DFT results

formula	case	functional	remark	gallium-71 quadrupolar coupling C_Q [MHz]	asymmetry parameter η of the electric field gradient tensor
amorphous form of InGaZnO<sub>4</sub>	Ga atom (bonded to 4 O; 3.14 Å from the defect) at interstitial H (charge +1; as a hydroxyl; nearest metals In at 2.5 Å, In at 2.7 Å, Ga at 2.7 Å, Ga at 2.9 Å and In at 3.1 Å)	r2SCAN	such values missed their lab check; a learned potential made the glass	12.4	0.83